Simulation summary

(100) orthorhombic IrCoNiSi6 surface (Imm2), 7.6 Å slab | PBEsol | surface energy 1.7 J/m²
Ti2NbN3 (P-3m1), S substituting for N (next to 6 Ti), 1 in 12 | MACE-MPA-0 (machine-learned potential) | substitution energy 2.3 eV
ZrSeTe, two-dimensional (2D) nanosheet, in-plane strain εxx = εyy = -2% | PBE | lattice constant a 3.802 Å | height between the outermost atoms 3.448 Å
trigonal SnSiGe2 (P3m1), Bi-for-Sn substitution (Bi_Sn) (site 3 of 3), 1 of 9 replaced | PET-MAD-S 1.6 (machine-learned potential) | substitution energy 0.8 eV
InGaP2 (Pmn21), (100) surface, 6.0 Å film | LDA (remark: doubtful: it includes the strain energy of another functional's geometry) | surface energy 0.8 J/m²
orthorhombic Ag3CuAu2In2 (Pmm2) | PW91 (remark: doubtful: it includes the strain energy of another functional's geometry) | energy of mixing from Ag3Cu3In2 and Ag3Au3In2 in the Pmm2 structure -14.93 meV/atom
RhNiAs (P4/nmm), (100) surface, 12.4 Å film | PBEsol | density of states within about 0.2 eV of the Fermi level 0.446 states/eV per atom
tetragonal Sr2AsF (P4/mmm), Te-for-As substitution (Te_As), 1 in every 8, with -3% equibiaxial strain parallel to (001) in the ordered crystal's frame | PBEsol | theoretical gap between filled and empty levels 0.000 eV | theoretical widest gap near the Fermi level 0.205 eV